First-principles data

Crystal & Space group & Method & Energy loss at the strongest EEL peak by time-dependent density functional theory [eV] \\
\hline
RuO₂ & P4₂/mnm & time-dependent LDA & 30.5 \\
Sc₅Ge₃ & P6₃/mcm & time-dependent r2SCAN & 15.9 \\
AuCrS₂ & R3̄m & time-dependent r2SCAN & 21.9 \\
Heusler Co2MnSb & Fm-3m & time-dependent r2SCAN & 20.5 \\
Al5Te4Se4 & F-43m & time-dependent r2SCAN & 16.9 \\
Li₂CuO₂ & Immm & time-dependent r2SCAN & 22.5 \\
CoRuS4 & P21/c & time-dependent r2SCAN & 24.6 \\
Mg₆WN₈Se & Pm & time-dependent r2SCAN & 19.6 \\
rutile (TiO₂) & - & time-dependent r2SCAN & 47.8 \\